compound  system  theory  remark  result
Cl-terminated Si(111) (one Cl per surface Si atom)  etch step (*Si)3SiCl + H2O(g) → (*Si)2SiCl(OH) + *SiH (H2O breaking the Si-Si back bond), 1.15 nm² cell  RPBE//r2SCAN+rVV10  not checked against measurements  adsorption energy before reaction (negative if bound) 0.06 eV; reaction energy (from the separated reactants to the product) 1.23 eV
α-cristobalite SiO2(101) with a single-silanol density of 4.9 nm⁻²  band of the O-H stretch of OH bonded to Si (one mode per cell) at the reacting site before the step Hf-O-H* + HfCl4 → Hf-O-HfCl3* + HCl (earlier: HfCl4 binds at O-H and loses Cl as HCl, then H2O replaces the grafted group's Cl with OH, releasing HCl (three times)), 1.6 nm² cell  PBEsol  not checked against measurements; rough, from few k-points  infrared intensity (per cell, summed over both in-plane directions) 200 km/mol